Within r²SCAN+rVV10, B2NAs (0 1 0) [C2/m, no. 12] (6.5 Å film) is found to have an electron affinity χ of 4.87 eV.

Within RPBE, the (10-10) surface of TaNb2N3 [R32] (8.8 Å film) is found to have a work function of 4.00 eV.